Computed values

## tetragonal Bi2Th3O7Se2 (space group #129)
r2SCAN+rVV10 results
magnetization M: 0.0 μB per atom

## rhombohedral RbTlO2 (space group #166)
HSE06 results
formation energy per atom: -0.9 eV per atom

## NiPoF6 (space group R-3)
r2SCAN+U results
largest atomic magnetic moment: 1.75 μ_B
magnetisation μ0M: 0.00 T
magnetic energy difference ΔE = E_other − EFM (lowest-energy other order): -2 meV per magnetic atom

## ThTi2O6 (space group C2/m)
PBEsol results
mass density: 6.16 g/cc
experiment: density 6 g/cm³ (β, brannerite, single crystal, directly measured)

## hexagonal Ca2La3Sb3As (space group #193)
r2SCAN results
largest atomic magnetic moment: 0.04 μ_B
magnetisation μ0M: 0.02 T
abs(P(EF)): 40 %

## RbZnSb (space group P63/mmc)
r2SCAN+rVV10 results
formation energy per atom: -0.5 eV per atom

## orthorhombic ScV2B2C (space group #65)
r2SCAN results
magnetization M: 0.0 μB per atom

## CeRh3B2 (space group P6/mmm)
r2SCAN results
calculated bandgap: 0.0 eV
experiment: band gap 0 eV (a metal, no gap)

## hexagonal NaBC (space group #194)
r2SCAN results
formation energy per atom: -0.1 eV per atom

## tetragonal Rb2WI2Br4 (space group #139)
r2SCAN+U+rVV10 results
current spin polarization along the optimal direction: 0.0 %
max. AM spin splitting: 0.00 eV
average altermagnetic spin splitting: 0.000 eV

## orthorhombic BeSiO3 (space group #39), gap: G0W0, wavelength: 160, thickness: 500
r2SCAN with independent particles and G0W0's gap, at 160 nm results
refractive index at 160 nm (for photon energies below the direct gap): 1.63
birefringence at 160 nm (if below the direct band gap): 0.009

## orthorhombic NaCuTi2O6 (space group #65)
a learned potential, on a structure that the potential relaxed and DFT didn't results
mean atomic volume of the structure optimised with a machine-learned potential and not with DFT: 10.61 Å3/atom
MLFF formation energy E_form of the MLFF-optimised structure without DFT re-optimisation: -2.360 eV per atom
machine-learned force field energy above the hull of competing phases (MLFF-optimised geometry, not optimised by DFT): 82 meV per atom